Relaxed structures from a DFT study of CH3CH2I adsorbed on Mo(110) precovered with 2.3 (Cp) per nm²

They can include metastable forms and reference structures, such as a clean host or a free molecule. Learned potentials proposed many of the starting structures, and made any amorphous part.

A slab (C22H25IMo100), relaxed in rev-vdW-DF2 with the first 50 atoms held:
148
Lattice="13.6343 0 0 -4.5448 12.8545 0 0 0 25" pbc="T T F"
Mo 0 0 6
Mo 2.727 0 6
Mo 5.454 0 6
Mo 8.181 0 6
Mo 10.907 0 6
Mo -0.909 2.571 6
Mo 1.818 2.571 6
Mo 4.545 2.571 6
Mo 7.272 2.571 6
Mo 9.998 2.571 6
Mo -1.818 5.142 6
Mo 0.909 5.142 6
Mo 3.636 5.142 6
Mo 6.363 5.142 6
Mo 9.089 5.142 6
Mo -2.727 7.713 6
Mo 0 7.713 6
Mo 2.727 7.713 6
Mo 5.454 7.713 6
Mo 8.181 7.713 6
Mo -3.636 10.284 6
Mo -0.909 10.284 6
Mo 1.818 10.284 6
Mo 4.545 10.284 6
Mo 7.272 10.284 6
Mo 0.909 1.286 8.226
Mo 3.636 1.286 8.226
Mo 6.363 1.286 8.226
Mo 9.089 1.286 8.226
Mo 11.816 1.286 8.226
Mo 0 3.856 8.226
Mo 2.727 3.856 8.226
Mo 5.454 3.856 8.226
Mo 8.181 3.856 8.226
Mo 10.907 3.856 8.226
Mo -0.909 6.427 8.226
Mo 1.818 6.427 8.226
Mo 4.545 6.427 8.226
Mo 7.272 6.427 8.226
Mo 9.999 6.427 8.226
Mo -1.818 8.998 8.226
Mo 0.909 8.998 8.226
Mo 3.636 8.998 8.226
Mo 6.363 8.998 8.226
Mo 9.089 8.998 8.226
Mo -2.727 11.569 8.226
Mo 0 11.569 8.226
Mo 2.727 11.569 8.226
Mo 5.454 11.569 8.226
Mo 8.181 11.569 8.226
Mo -0.002 0.02 10.428
Mo 1.819 2.551 10.422
Mo 4.525 2.584 10.441
Mo 9.979 2.558 10.442
Mo 11.811 5.13 10.41
Mo 5.466 7.721 10.409
Mo 1.819 10.306 10.414
Mo 7.29 10.296 10.435
Mo 3.645 12.838 10.427
Mo 5.446 0.006 10.472
Mo 7.246 2.571 10.477
Mo 12.717 2.582 10.463
Mo 0.915 5.14 10.48
Mo 3.627 5.143 10.48
Mo 6.38 5.14 10.47
Mo 9.102 5.134 10.466
Mo 0.001 7.704 10.474
Mo 2.724 7.711 10.473
Mo 8.164 7.719 10.467
Mo 10.888 7.707 10.461
Mo -3.618 10.277 10.462
Mo -0.89 10.271 10.473
Mo 4.559 10.267 10.467
Mo -1.812 12.841 10.47
Mo 6.364 12.853 10.453
Mo 0.05 3.837 12.547
Mo 9.957 6.446 12.549
Mo 3.602 9.009 12.546
Mo 2.742 11.581 12.546
Mo 0.898 1.3 12.558
Mo 3.645 1.277 12.605
Mo 6.35 1.274 12.568
Mo 9.117 1.298 12.62
Mo -0.867 6.428 12.578
Mo 7.283 6.388 12.577
Mo 4.555 6.463 12.555
Mo 0.963 9.023 12.622
Mo -2.736 11.559 12.554
Mo 8.172 11.572 12.609
Mo 11.784 1.308 12.668
Mo 8.206 3.799 12.706
Mo 2.713 3.901 12.652
Mo 10.942 3.893 12.666
Mo 6.351 8.989 12.673
Mo 9.077 9.034 12.704
Mo 0.035 11.534 12.669
Mo 5.475 11.543 12.656
Mo 5.447 3.861 12.784
Mo -1.858 8.929 12.754
Mo 1.771 6.41 12.902
C 10.204 1.6 14.643
C 8.995 2.506 14.635
C 8.349 10.374 14.645
C 11.387 2.493 14.73
C 3.768 3.833 14.706
C 9.517 3.893 14.736
C 2.941 5.1 14.691
C 5.287 5.62 14.661
C 3.93 6.224 14.693
C 0.036 6.771 14.669
C -1.349 7.382 14.662
C 0.989 7.922 14.71
C 7.806 8.996 14.744
C 5.963 10.427 14.726
C 7.162 11.296 14.658
C 0.181 9.17 14.778
C 10.951 3.859 14.908
C 5.185 4.173 14.906
C -1.239 8.822 14.887
C 6.37 9.052 14.91
I -1.207 12.689 15.026
H 12.349 2.165 15.138
H 6.15 6.166 15.068
H -2.174 6.835 15.132
H 5 10.773 15.122
H 3.367 2.946 15.203
H 8.926 4.712 15.157
H 8.384 8.166 15.162
H 9.228 10.652 15.234
H 10.163 0.714 15.285
H 6.156 1.284 15.331
H 8.146 2.22 15.258
H 3.761 7.103 15.323
H 1.878 7.873 15.347
H 0.583 10.037 15.307
H 7.216 12.188 15.289
H 11.538 4.634 15.399
H 2.128 5.119 15.428
H 0.179 5.928 15.356
H 5.773 8.293 15.413
H -1.924 9.363 15.546
H 5.819 3.665 15.638
H 2.18 12.488 15.67
C 6.275 0.525 16.136
C 4.965 0.226 16.785
H 7.008 0.936 16.856
H 4.49 1.064 17.307
H 0.361 12.148 17.355

A slab (C22H25IMo100), relaxed in rev-vdW-DF2 with the first 50 atoms held:
148
Lattice="13.6343 0 0 -4.5448 12.8545 0 0 0 25" pbc="T T F"
Mo 0 0 6
Mo 2.727 0 6
Mo 5.454 0 6
Mo 8.181 0 6
Mo 10.907 0 6
Mo -0.909 2.571 6
Mo 1.818 2.571 6
Mo 4.545 2.571 6
Mo 7.272 2.571 6
Mo 9.998 2.571 6
Mo -1.818 5.142 6
Mo 0.909 5.142 6
Mo 3.636 5.142 6
Mo 6.363 5.142 6
Mo 9.089 5.142 6
Mo -2.727 7.713 6
Mo 0 7.713 6
Mo 2.727 7.713 6
Mo 5.454 7.713 6
Mo 8.181 7.713 6
Mo -3.636 10.284 6
Mo -0.909 10.284 6
Mo 1.818 10.284 6
Mo 4.545 10.284 6
Mo 7.272 10.284 6
Mo 0.909 1.286 8.226
Mo 3.636 1.286 8.226
Mo 6.363 1.286 8.226
Mo 9.089 1.286 8.226
Mo 11.816 1.286 8.226
Mo 0 3.856 8.226
Mo 2.727 3.856 8.226
Mo 5.454 3.856 8.226
Mo 8.181 3.856 8.226
Mo 10.907 3.856 8.226
Mo -0.909 6.427 8.226
Mo 1.818 6.427 8.226
Mo 4.545 6.427 8.226
Mo 7.272 6.427 8.226
Mo 9.999 6.427 8.226
Mo -1.818 8.998 8.226
Mo 0.909 8.998 8.226
Mo 3.636 8.998 8.226
Mo 6.363 8.998 8.226
Mo 9.089 8.998 8.226
Mo -2.727 11.569 8.226
Mo 0 11.569 8.226
Mo 2.727 11.569 8.226
Mo 5.454 11.569 8.226
Mo 8.181 11.569 8.226
Mo 10.9 0.023 10.443
Mo 4.549 2.574 10.42
Mo 9.999 2.571 10.424
Mo 0.905 5.137 10.436
Mo 6.334 5.142 10.43
Mo 0.019 7.698 10.448
Mo 2.733 7.734 10.449
Mo 5.452 7.714 10.446
Mo 8.171 7.693 10.436
Mo 4.556 10.293 10.447
Mo 9.994 10.27 10.405
Mo -4.543 12.847 10.44
Mo -1.816 12.834 10.443
Mo 3.642 12.847 10.431
Mo 5.458 -0.001 10.486
Mo -0.899 2.569 10.478
Mo 1.831 2.564 10.484
Mo 7.291 2.57 10.469
Mo 3.614 5.149 10.468
Mo 9.083 5.128 10.466
Mo 11.805 5.149 10.47
Mo 10.897 7.725 10.464
Mo -0.89 10.262 10.462
Mo 1.816 10.293 10.467
Mo 7.279 10.286 10.476
Mo 5.462 3.875 12.549
Mo -1.759 8.974 12.545
Mo 8.17 11.622 12.544
Mo 11.855 1.255 12.551
Mo 6.353 1.355 12.566
Mo 0.018 3.827 12.62
Mo 2.73 3.838 12.554
Mo 8.199 3.871 12.569
Mo 10.869 3.854 12.621
Mo -0.942 6.448 12.552
Mo 7.281 6.452 12.62
Mo 3.621 8.954 12.598
Mo -2.7 11.584 12.57
Mo 0.919 1.224 12.704
Mo 3.67 1.311 12.718
Mo 9.094 1.288 12.682
Mo 1.792 6.382 12.683
Mo 4.514 6.444 12.661
Mo 9.961 6.458 12.704
Mo 0.947 8.986 12.709
Mo 6.41 8.977 12.653
Mo 9.126 9.044 12.679
Mo -0.029 11.549 12.699
Mo 2.761 11.61 12.683
Mo 5.472 11.581 12.659
C 7.498 0.66 14.62
C 8.45 6.725 14.65
C 7.2 7.565 14.648
C 3.731 7.857 14.64
C 2.468 8.68 14.642
C -1.667 11.778 14.629
C -2.898 12.648 14.635
C 3.296 6.442 14.732
C 9.588 7.676 14.733
C 7.65 8.979 14.725
C 2.127 1.189 14.765
C 1.345 7.721 14.754
C 4.319 11.631 14.771
C 2.911 12.051 14.816
C -0.507 12.696 14.752
C 5.164 12.832 14.799
C 8.857 1.153 14.857
H 6.636 1.299 14.899
C 1.867 6.387 14.925
C 9.084 9.023 14.908
C 3.56 1.193 14.951
I -1.434 4.252 15.048
H 3.939 5.644 15.122
H 10.56 7.392 15.15
H 7.021 9.778 15.133
H 1.512 1.994 15.178
H 0.37 7.998 15.165
H 4.64 10.694 15.232
H -1.681 10.857 15.222
H -3.764 12.323 15.222
H 0.437 12.376 15.197
H 6.179 12.826 15.197
H 8.461 5.82 15.265
H 6.372 7.236 15.282
H 4.555 8.198 15.276
H 2.453 9.581 15.259
H 9.106 2.073 15.386
H 1.331 5.562 15.389
H 9.622 9.823 15.414
H 4.114 1.981 15.458
H 2.206 11.576 15.504
H 12.672 1.604 15.681
C 12.364 2.348 16.43
H 11.327 2.19 16.75
H 0.709 2.858 17.164
C -0.289 2.593 17.545
H -0.168 1.688 18.166
H -0.622 3.403 18.211

A slab (C22H25IMo100), relaxed in rev-vdW-DF2 with the first 50 atoms held:
148
Lattice="13.6343 0 0 -4.5448 12.8545 0 0 0 25" pbc="T T F"
Mo 0 0 6
Mo 2.727 0 6
Mo 5.454 0 6
Mo 8.181 0 6
Mo 10.907 0 6
Mo -0.909 2.571 6
Mo 1.818 2.571 6
Mo 4.545 2.571 6
Mo 7.272 2.571 6
Mo 9.998 2.571 6
Mo -1.818 5.142 6
Mo 0.909 5.142 6
Mo 3.636 5.142 6
Mo 6.363 5.142 6
Mo 9.089 5.142 6
Mo -2.727 7.713 6
Mo 0 7.713 6
Mo 2.727 7.713 6
Mo 5.454 7.713 6
Mo 8.181 7.713 6
Mo -3.636 10.284 6
Mo -0.909 10.284 6
Mo 1.818 10.284 6
Mo 4.545 10.284 6
Mo 7.272 10.284 6
Mo 0.909 1.286 8.226
Mo 3.636 1.286 8.226
Mo 6.363 1.286 8.226
Mo 9.089 1.286 8.226
Mo 11.816 1.286 8.226
Mo 0 3.856 8.226
Mo 2.727 3.856 8.226
Mo 5.454 3.856 8.226
Mo 8.181 3.856 8.226
Mo 10.907 3.856 8.226
Mo -0.909 6.427 8.226
Mo 1.818 6.427 8.226
Mo 4.545 6.427 8.226
Mo 7.272 6.427 8.226
Mo 9.999 6.427 8.226
Mo -1.818 8.998 8.226
Mo 0.909 8.998 8.226
Mo 3.636 8.998 8.226
Mo 6.363 8.998 8.226
Mo 9.089 8.998 8.226
Mo -2.727 11.569 8.226
Mo 0 11.569 8.226
Mo 2.727 11.569 8.226
Mo 5.454 11.569 8.226
Mo 8.181 11.569 8.226
Mo 10.904 0.024 10.428
Mo 1.798 2.583 10.433
Mo 7.255 2.558 10.44
Mo 12.729 2.553 10.425
Mo 9.088 5.134 10.411
Mo 2.739 7.717 10.415
Mo -0.913 10.296 10.433
Mo 4.563 10.297 10.437
Mo 0.921 12.832 10.428
Mo 2.723 0.005 10.463
Mo 4.525 2.57 10.47
Mo 9.992 2.584 10.466
Mo -1.81 5.134 10.474
Mo 0.9 5.14 10.477
Mo 3.652 5.138 10.466
Mo 6.38 5.138 10.463
Mo -0.011 7.716 10.49
Mo 5.434 7.721 10.464
Mo 8.159 7.711 10.46
Mo 10.905 7.698 10.461
Mo -3.618 10.268 10.474
Mo 1.832 10.263 10.473
Mo 7.282 10.282 10.457
Mo 9.09 12.843 10.464
Mo 3.636 12.853 10.454
Mo 10.967 3.838 12.549
Mo 7.23 6.459 12.54
Mo 8.168 11.563 12.546
Mo 0.916 1.283 12.597
Mo 3.636 1.277 12.557
Mo 6.4 1.296 12.625
Mo 11.816 1.314 12.561
Mo 4.557 6.382 12.579
Mo 10.047 6.436 12.586
Mo 1.852 6.463 12.575
Mo 0.883 9.011 12.552
Mo -2.682 11.567 12.627
Mo 0.017 11.59 12.554
Mo 5.443 11.575 12.609
Mo 9.063 1.313 12.669
Mo 5.494 3.794 12.695
Mo 0.013 3.913 12.668
Mo 8.221 3.903 12.668
Mo 9.067 8.939 12.683
Mo -1.788 9.035 12.713
Mo 3.627 8.991 12.682
Mo 6.348 9.029 12.702
Mo 2.751 11.543 12.662
Mo 2.735 3.831 12.761
Mo -0.957 6.391 12.839
C 7.488 1.619 14.644
C 6.276 2.521 14.634
C 9.747 7.478 14.644
C 5.619 10.4 14.649
C 8.668 2.518 14.729
C 1.151 3.84 14.693
C 6.792 3.91 14.731
C 0.379 5.137 14.691
C 2.733 5.577 14.652
C 1.412 6.218 14.722
C 11.043 6.705 14.675
C 5.094 9.017 14.746
C 3.233 10.424 14.735
C 4.423 11.307 14.661
C -1.509 7.724 14.793
C 10.094 8.899 14.792
C 8.226 3.882 14.908
C 2.59 4.125 14.878
C -2.111 9.037 14.944
C 3.658 9.054 14.917
H 3.632 6.091 15.029
I -3.853 12.665 15.016
H 9.631 2.193 15.138
H 6.198 4.729 15.147
H 2.269 10.761 15.133
H 0.727 2.966 15.195
H 8.881 7.082 15.184
H 5.684 8.192 15.158
H 9.402 9.637 15.21
H 6.496 10.69 15.235
H 7.45 0.737 15.291
H 3.576 1.158 15.312
H 5.428 2.236 15.26
H 11.073 5.815 15.315
H 1.275 7.109 15.342
H -0.581 7.518 15.326
H 4.468 12.203 15.287
H 8.807 4.663 15.396
H -0.444 5.188 15.414
H 3.077 8.287 15.425
H -1.629 9.869 15.455
H 3.207 3.594 15.607
H -0.483 12.331 15.615
C 3.665 0.382 16.104
C 2.348 0.141 16.764
H 4.429 0.74 16.819
H 1.915 1.001 17.287
H -2.293 12.068 17.337

A slab (C22H25IMo100), relaxed in rev-vdW-DF2 with the first 50 atoms held:
148
Lattice="13.6343 0 0 -4.5448 12.8545 0 0 0 25" pbc="T T F"
Mo 0 0 6
Mo 2.727 0 6
Mo 5.454 0 6
Mo 8.181 0 6
Mo 10.907 0 6
Mo -0.909 2.571 6
Mo 1.818 2.571 6
Mo 4.545 2.571 6
Mo 7.272 2.571 6
Mo 9.998 2.571 6
Mo -1.818 5.142 6
Mo 0.909 5.142 6
Mo 3.636 5.142 6
Mo 6.363 5.142 6
Mo 9.089 5.142 6
Mo -2.727 7.713 6
Mo 0 7.713 6
Mo 2.727 7.713 6
Mo 5.454 7.713 6
Mo 8.181 7.713 6
Mo -3.636 10.284 6
Mo -0.909 10.284 6
Mo 1.818 10.284 6
Mo 4.545 10.284 6
Mo 7.272 10.284 6
Mo 0.909 1.286 8.226
Mo 3.636 1.286 8.226
Mo 6.363 1.286 8.226
Mo 9.089 1.286 8.226
Mo 11.816 1.286 8.226
Mo 0 3.856 8.226
Mo 2.727 3.856 8.226
Mo 5.454 3.856 8.226
Mo 8.181 3.856 8.226
Mo 10.907 3.856 8.226
Mo -0.909 6.427 8.226
Mo 1.818 6.427 8.226
Mo 4.545 6.427 8.226
Mo 7.272 6.427 8.226
Mo 9.999 6.427 8.226
Mo -1.818 8.998 8.226
Mo 0.909 8.998 8.226
Mo 3.636 8.998 8.226
Mo 6.363 8.998 8.226
Mo 9.089 8.998 8.226
Mo -2.727 11.569 8.226
Mo 0 11.569 8.226
Mo 2.727 11.569 8.226
Mo 5.454 11.569 8.226
Mo 8.181 11.569 8.226
Mo 8.184 0.012 10.449
Mo 10.899 0.005 10.429
Mo -0.909 2.582 10.438
Mo 4.532 2.553 10.435
Mo 10.017 2.566 10.434
Mo 6.354 5.132 10.405
Mo 9.083 5.136 10.443
Mo -0.002 7.714 10.424
Mo 8.163 7.704 10.444
Mo -3.636 10.289 10.42
Mo 1.838 10.298 10.45
Mo -1.81 12.827 10.431
Mo 0.91 12.851 10.448
Mo -0.008 0.019 10.469
Mo 1.807 2.56 10.467
Mo 7.27 2.577 10.473
Mo 0.917 5.134 10.475
Mo 3.652 5.131 10.462
Mo 11.807 5.151 10.473
Mo 2.704 7.721 10.454
Mo 5.427 7.721 10.463
Mo 10.896 7.723 10.485
Mo -0.896 10.265 10.469
Mo 4.554 10.284 10.466
Mo 7.269 10.286 10.485
Mo 8.231 3.862 12.544
Mo 1.849 6.401 12.547
Mo 4.504 6.47 12.541
Mo -1.841 8.993 12.549
Mo -2.717 11.585 12.549
Mo 0.91 1.312 12.575
Mo 3.657 1.3 12.619
Mo 10.862 3.88 12.554
Mo -0.923 6.431 12.593
Mo 7.279 6.457 12.572
Mo 2.688 11.538 12.604
Mo 8.248 11.583 12.566
Mo 6.324 1.318 12.655
Mo 9.094 1.31 12.652
Mo 11.814 1.29 12.68
Mo 0.04 3.821 12.651
Mo 2.755 3.825 12.702
Mo 5.483 3.905 12.678
Mo 9.921 6.416 12.718
Mo 0.875 8.951 12.679
Mo 3.616 9.034 12.712
Mo 6.349 8.96 12.698
Mo 9.102 9.04 12.717
Mo 0.026 11.541 12.662
Mo 5.482 11.616 12.681
C 4.745 1.597 14.644
C 3.531 2.489 14.643
C 8.36 6.63 14.639
C 7.121 7.489 14.628
C 2.807 10.355 14.643
C 1.599 11.259 14.639
C 7.207 12.429 14.622
C 5.923 2.498 14.725
C 4.04 3.882 14.73
C 7.589 8.893 14.747
C 0.418 10.365 14.729
C 9.522 0.237 14.768
C 10.374 1.434 14.794
C 9.51 7.555 14.776
C 2.29 8.971 14.75
C 5.84 11.905 14.815
C 11.766 1.02 14.854
C 5.478 3.863 14.906
C 0.857 9.003 14.921
H 8.095 11.828 14.905
I -0.962 4.989 15.027
C 9.021 8.905 14.951
H 6.886 2.178 15.136
H -0.55 10.695 15.121
H 8.529 0.229 15.225
H 10.035 2.392 15.191
H 3.447 4.698 15.152
H 8.349 5.705 15.226
H 6.261 7.166 15.225
H 10.465 7.251 15.216
H 2.887 8.15 15.16
H 6.965 9.673 15.188
H 4.713 0.708 15.28
H 2.676 2.191 15.258
H 3.654 10.647 15.267
H 1.637 12.146 15.282
H 12.546 1.564 15.387
H 6.049 4.641 15.41
H 0.26 8.215 15.376
H 9.569 9.696 15.459
H 5.622 11.078 15.498
H 1.501 6.041 15.793
C 0.878 5.431 16.462
H 1.308 4.432 16.603
H -0.093 7.069 17.504
C 0.41 6.114 17.718
H -0.29 5.483 18.287
H 1.26 6.339 18.387
